Computed values

4H-SiC [P63mc, #186], palladium-for-silicon substitution (PdSi), 4H polytype, charge +1, spin 1/2, on the hexagonal site of Si, about C3v symmetry, nucleus: C with 3 Si at 1.88 to 1.90 Å and 1 Pd at 2.02 Å, 3.38 Å from the atom with the most spin, mean of 3 alike; DFT-HSE06; isotropic ¹³C hyperfine coupling a: 3.39 MHz; axial ¹³C hyperfine coupling b (A∥ = a + 2b): 5.73 MHz; net spin on the atom (in its Voronoi cell): 0.051 electrons; net s spin on the atom (in its PAW sphere): 0.002 electrons; net p spin on the atom (in its PAW sphere): 0.023 electrons